DFT results

r²SCAN+rVV10 gives the removal of one surface atom as GeI4(g) on initially unpassivated, dimerized germanium (100) in the buckled p(2×2) structure, after adsorbing 4.7 iodine atoms per nm² (1.28 nm² slab cell) (remark: not checked against measurements; an upper bound) a lowest-energy removal cost among the sites examined, any ligands taken off the surface of 5.49 eV.